Simulation summary

Within DFT-PBEsol, the thallium potassium indium chloride TlK2InCl4 [P2/m, monoclinic] is found to have an electron band mass of 0.47 m₀.
Within DFT-PBEsol, BaCaBiPO6 [R3, rhombohedral] is found to have a formation energy per atom of -2.2 eV/atom.